Computed values

When a (110)-oriented tetragonal TaRu<sub>5</sub>Si<sub>4</sub> surface (P4/mmm, #123) (8.2 Å film) is calculated with HSE06, the DOS within ~0.2 eV of E<sub>F</sub> is 0.269 states/eV per atom.
When a (110)-oriented cubic TiTaNbIr surface (F-43m, #216) (8.9 Å film) is calculated with LDA, the DOS within ~0.2 eV of E<sub>F</sub> is 1.117 states/eV per atom.
When the (010) surface of Y6Rh5Pd (Cmmm) (21.5 Å film) is calculated with vdW-DF3-opt2, the DOS within ~0.2 eV of E<sub>F</sub> is 0.557 states/eV per atom.
We ran r2SCAN on Ga3AlP2Sb2 (R3m) and found that its DOS within ~0.2 eV of E<sub>F</sub> is 0.023 states/eV per atom.
We ran WC on a (10-10)-oriented hexagonal HfMo<sub>2</sub>N<sub>3</sub> surface (P6<sub>3</sub>22, #182) (4.3 Å film) and found that its DOS within ~0.2 eV of E<sub>F</sub> is 0.613 states/eV per atom.
We ran HSE06 on a (101)-oriented tetragonal Ag<sub>9</sub>Cu surface (P4/mmm, #123) (8.5 Å film) and found that its DOS within ~0.2 eV of E<sub>F</sub> is 0.249 states/eV per atom.
When the (10-10) surface of Sr2Ni3 (P-3m1) (7.0 Å film) is calculated with HSE03, the DOS within ~0.2 eV of E<sub>F</sub> is 0.541 states/eV per atom, the spin polarization near the Fermi level is -16.47 % and the max. atomic spin moment m<sub>s</sub> is 0.933 μ_B.
We ran r2SCAN on the (001) surface of SrRhAs (P213) (13.0 Å film) and found that its DOS within ~0.2 eV of E<sub>F</sub> is 0.484 states/eV per atom.
When IrRh (Pmmn) is calculated with r²SCAN+SOC, the DOS within ~0.2 eV of E<sub>F</sub> is 1.049 states/eV per atom.
We ran SG4 on a (11-20)-oriented rhombohedral TiCu<sub>2</sub>Al<sub>4</sub> surface (R3m, #160) (4.2 Å film) and found that its DOS within ~0.2 eV of E<sub>F</sub> is 0.682 states/eV per atom.
We ran HISS on the (110) surface of Ti2NiAu (P4mm) (8.9 Å film) and found that its DOS within ~0.2 eV of E<sub>F</sub> is 0.498 states/eV per atom.
We ran vdW-DF-cx on a (001) film of Mg2Sc2Zr (about 11 Å thick (on the ordered crystal's own axes)) and found that its DOS within ~0.2 eV of E<sub>F</sub> is 1.136 states/eV per atom.
We ran WC on the (110) surface of Ni2CuAl (Pmmm) (10.3 Å film) and found that its DOS within ~0.2 eV of E<sub>F</sub> is 0.420 states/eV per atom.
We ran HSE06 on a (110)-oriented tetragonal Ti<sub>2</sub>WAl surface (P4/mmm, #123) (11.4 Å film) and found that its DOS within ~0.2 eV of E<sub>F</sub> is 0.656 states/eV per atom.
We ran HSEsol+SOC on a (100)-oriented tetragonal BaAu<sub>3</sub>Si surface (I4mm, #107) (7.0 Å film) and found that its DOS within ~0.2 eV of E<sub>F</sub> is 0.323 states/eV per atom.
We ran PBEsol on orthorhombic V<sub>3</sub>B<sub>4</sub> (Immm, #71) and found that its DOS within ~0.2 eV of E<sub>F</sub> is 0.402 states/eV per atom.
We ran r²SCAN+SOC on a (001)-oriented monoclinic NbW<sub>2</sub>Mo<sub>8</sub> surface (C2/m, #12) (11.9 Å film) and found that its DOS within ~0.2 eV of E<sub>F</sub> is 0.636 states/eV per atom.
We ran r2SCAN on MoPtNi2 (I-4m2) and found that its DOS within ~0.2 eV of E<sub>F</sub> is 0.751 states/eV per atom and its avg. Fermi velocity v<sub>F</sub> is 3.190 10⁵ m/s.
When a (100)-oriented tetragonal Hf<sub>2</sub>WSi<sub>2</sub> surface (P4/mbm, #127) (13.2 Å film) is calculated with r²SCAN+SOC, the DOS within ~0.2 eV of E<sub>F</sub> is 0.587 states/eV per atom.
We ran PBEsol on trigonal Au<sub>3</sub>Ag<sub>3</sub>In<sub>2</sub> (P3m1, #156) (remark: doubtful) and found that its DOS within ~0.2 eV of E<sub>F</sub> is 0.338 states/eV per atom.
We ran PBEsol on a (110)-oriented tetragonal Ta<sub>4</sub>MoCr surface (P4/mmm, #123) (8.9 Å film) and found that its DOS within ~0.2 eV of E<sub>F</sub> is 0.953 states/eV per atom.
When a (10-10)-oriented hexagonal ScAuIn surface (P6<sub>3</sub>/mmc, #194) (12.4 Å film) is calculated with HISS, the DOS within ~0.2 eV of E<sub>F</sub> is 0.465 states/eV per atom.
We ran HSE12s+SOC on a (100)-oriented tetragonal Mg<sub>2</sub>IrSi<sub>2</sub> surface (P4/mbm, #127) (12.4 Å film) and found that its DOS within ~0.2 eV of E<sub>F</sub> is 0.330 states/eV per atom.
When a (110)-oriented monoclinic La<sub>2</sub>Ni<sub>3</sub>Si<sub>2</sub> surface (C2/m, #12) (10.4 Å film) is calculated with PBEsol, the DOS within ~0.2 eV of E<sub>F</sub> is 0.780 states/eV per atom.